First-principles data

formula  case  functional  remark  Et − Ev (+2/+1), In0.5Al0.5As [eV]  trap level (+2/+1) below EC of In0.5Al0.5As [eV]  Et − Ev (+1/0), In0.5Ga0.5As [eV]  trap level (+1/0) below EC of In0.5Ga0.5As [eV]  Et − Ev (+1/0), In0.5Al0.5As [eV]  trap level (+1/0) below EC of In0.5Al0.5As [eV]
As vacancy near the interface of pseudomorphic In0.5Al0.5As on In0.5Ga0.5As(001)  9.5 Å into the In0.5Ga0.5As from interface 2, at a site bonded to 2 Ga + 2 In  HSE06 hybrid DFT  one site in one model; one charge is only metastable; this method missed its lab check  -0.35  1.68  0.78  -0.26  1  0.33